Calculated properties

r²SCAN predicts that an In atom (bonded to 4 O and 1 H; to 5 O without the defect; 2.13 Å from the defect) at two interstitial H from a split H2 (charge 0; as one H on metal and a hydroxyl; the metals nearest to either H are In at 1.9 Å, In at 2.1 Å, In at 2.6 Å, In at 2.6 Å and In at 3.1 Å) in non-crystalline In$_{2}$O$_{3}$ (remark: such values missed their lab check, which had only other elements; a learned potential made the glass; includes a lasting rearrangement of the glass; the sign means little, as η is near 1) has a quadrupole coupling constant C_Q of ¹¹⁵In of 267 MHz and a η$_{Q}$ of 0.99.
transition-state theory on r2SCAN+rVV10 gives the etch step (*Ge)(*GeH)2GeH + CF2(g) → (*Ge)(*GeH)GeH-CF2-*GeH (CF2 inserting into the Ge-Ge chain bond) on Ge(110), with one H on each top Ge atom (1.36 nm² cell) (remark: this method missed its lab check on barriers; a barrierless path may exist) a log10(r/s⁻¹) for barrier crossing per vacant site from the gas at 1 Torr and 25 °C of -7.8, a log10(r/s⁻¹) for barrier crossing per vacant site from the gas at 1 Torr and 250 °C of -3.8, a log10(r/s⁻¹) for barrier crossing per vacant site from the gas at 1 Torr and 600 °C of -1.6, a log₁₀ of the surface reaction rate constant k (s⁻¹) from the adsorbed state at 25 °C of 0.1 and a log₁₀ of the surface reaction rate constant k (s⁻¹) from the adsorbed state at 250 °C of 4.7.
r2SCAN+rVV10//rev-vdW-DF2 gives decomposition of adsorbed CCN to adsorbed CN and adsorbed atomic carbon on Al/Co-terminated CoAl(110) (remark: not checked against measurements; the slab's lower magnetic state isn't used) a Δ$_{r}$E for separately adsorbed species of -1.06 eV.
r²SCAN predicts that Co interstitial migration in monoclinic zirconia (P2$_{1}$/c, monoclinic) (path: the lowest for long-range travel along one line, charge +2) (remark: a change of spin could lower the barrier; a rival form or path lies close; the supercell may bias an open shell's anisotropy; not checked against measurements) has an energy barrier to migration with the cell volume changed hydrostatically by -1.5% of 3.308 eV, an energy barrier to migration with the cell volume changed hydrostatically by +1.5% of 3.126 eV, a migration energy at -2% biaxial strain in the (001) plane of 3.400 eV, a migration energy at +2% biaxial strain in the (001) plane of 3.023 eV, a hopping barrier at ε = -1% under uniaxial stress σ ∥ [100] of 3.215 eV and a hopping barrier at ε = +1% under uniaxial stress σ ∥ [100] of 3.240 eV.